Simulation summary

- Sn(OH)F₂–OSn(OH)₃ + H₃O⁺(aq) (Sn–O acid hydrolysis, SnO₂ cluster model), 3 further explicit waters, etchant at 1 mol/L, hydrolysis: ωB97M-V/SMD//B3LYP-D4 (remark: this method missed its lab check; includes the metal's uptake of water; the metal may hold too few waters; forms with a further bridge, which can be much lower, were left out) electronic energy change on forming the reactant complex from the isolated reactants -216.3 kJ mol⁻¹, electronic energy of the Sn–O bond-breaking TS with respect to the isolated reactants -157.6 kJ mol⁻¹, relative electronic energy of the product complex (separated reactants set to zero) -178.0 kJ mol⁻¹
- outward diffusion of H at the Mo/Si-terminated tetragonal MoSi2(110) surface, the most weakly bound atom of an adsorbed layer of 9.3 H atoms/nm² (5 per cell), with the others left on the surface, from its most stable site 2.15 to 4.3 Å deep to that up to 2.15 Å deep: r2SCAN+rVV10 on rescaled rev-vdW-DF2 geometries (remark: not checked against measurements) energy barrier for the entire pathway, neglecting zero-point vibrational energy 0.44 eV
- (110)-oriented silicon in which every top surface atom carries one H atom, etch step (*Si)(*SiH)SiBr2 → the surface without it + SiBr2(g) (SiBr2 leaving; once the site has reacted with 1 HBr), 1.25 nm² cell: r2SCAN+rVV10 (remark: not checked against measurements) ΔE to the adsorbed products, before desorption 0.74 eV
- monoclinic (P21/c) Hf0.5Zr0.5O2 with Ba on 6.25% of the cation sites and Nb on 12.5% of the cation sites, stress-free, one quasi-random Hf13Zr13Nb4Ba2O64 cell: r2SCAN+rVV10 (remark: the monoclinic phase is strongly distorted) Z*(Nb), mean 6.22 e, Z*(Hf), mean 5.25 e, Z*(Zr), mean 5.34 e, Z*(Ba), mean 2.88 e, Z*(O), mean -2.63 e
- Si dangling bond (backed by three O) with added H near the interface of SiO2 on Si(001) under 1.5% biaxial tension, 3.6 Å into the amorphous SiO2 from interface 2: HSE06 (remark: one site in one model; shallow levels aren't counted; a lower structure may be missing) most stable charge state over the full Si bandgap 0.00 e
- Ni growth on Ni(111) by thermal ALD from the amidinate Ni(Me-amd)2 and then O₃, doses: 10 Pa for 2 s then 100 Pa for 10 s, with 5 s purges, Me-amd: N,N'-dimethylacetamidinate: a mean-field microkinetic model on optB88-vdW//rev-vdW-DF2 (worse than guessing on published processes) (remark: this model missed its lab check; the growth of metal is probably false, as such processes give oxides; the model has no sink for the precursor's carbon, so any that stays limits growth; saturation is unsure, as dense layers rebuild the surface; self-limited growth) net growth per cycle (GPC) of Ni at 200 °C 2.1 atoms/nm², net growth per cycle (GPC) of Ni at 300 °C 2.7 atoms/nm², net growth per cycle (GPC) of Ni at 400 °C 4.6 atoms/nm²
- an O vacancy near the interface of Hf0.5Zr0.5O2/SiO2 on Si(001), 2.2 Å into the amorphous SiO2 from interface 4, the lower (001) face of Si against SiO2, at a site bonded to 2 Si, Fermi level at the VBM of Si, against O2 molecules: HISS (remark: one site in one model; a nearby site is lower; a lower state of another sort isn't counted; not checked against measurements) formation energy of the +2 charge state 6.22 eV
- a-InGaO (In:Ga = 2:1), O atom (bonded to 3 In and 1 Ga; 2.55 Å from the defect) at an O vacancy (charge 0; the missing O was bonded to 3 In and 1 Ga; nearest metals In at 2.0 Å, In at 2.1 Å, In at 2.1 Å, Ga at 2.3 Å and Ga at 4.0 Å): r2SCAN (remark: such values missed their lab check; a learned potential made the glass; it may ionize in a larger cell) ¹⁷O quadrupolar coupling constant C_Q 2.94 MHz, EFG asymmetry parameter η 0.55
- heavily vanadium-doped 3C-SiC (F-43m, doping concentration 3.0×10²¹ cm⁻³, 6.25% Si-site substitution), periodic array of neutral dopants, at the undoped r2SCAN lattice, site symmetry -42m, no spin-orbit coupling: TASK on r2SCAN geometries (remark: not checked against measurements; another form is close in energy, and other methods may prefer it) calculated ε̄_d(maj) − EV of the in-gap V d level, majority spin 1.53 eV, calculated bottom of the V d level in the majority-spin channel within the bandgap, relative to the valence band maximum 1.42 eV, calculated top of the majority-spin V d level in the gap above the valence band edge 1.63 eV, occupancy of the majority-spin V d-like gap state 100 %, percentage of the majority-spin V d level in the gap residing on V 82 %
- a-In–Ga–Zn–O with cation ratio In:Ga:Zn = 3:1:1, defect-free: r2SCAN (remark: such values missed their lab check, which had only other elements; a learned potential made the glass) mean absolute ¹¹⁵In quadrupolar coupling constant C_Q averaged over 8 quenched samples 201 MHz, minimum over 8 quenched structures of the average absolute quadrupolar coupling C_Q for ¹¹⁵In 186 MHz, average magnitude of the ¹¹⁵In quadrupole coupling constant C_Q, highest of 8 melt-quenched structures 214 MHz, 1σ inter-sample scatter of the mean ¹¹⁵In NQCC magnitude, C_Q, over 8 quenched models 9 MHz
- single Y adatom on the Zn(0001) surface: r2SCAN+rVV10 (remark: this method missed its lab check on barriers) activation energy for adatom hopping along the easiest direction 0.536 eV
- indium segregated at the Mo(110)∥Ru(0001) coincidence interface, one solute atom per 1.05 nm², matched at 15:16 surface cells, rotated by 24.7°, Ru strained by 3% and 0.9%: RPBE (remark: not checked against measurements; an idealized interface, with no sites tried inside the Ru) segregation energy at the most stable site, relative to a substitutional site in bulk Mo (negative = favorable segregation) -0.47 eV